Within DFT (LDA), a freestanding sheet of Ti2PSe2 (two monolayers stacked with a 180° twist, selenium above phosphorus) is found to have a DOS within ~0.2 eV of EF of 0.414 states/eV per atom.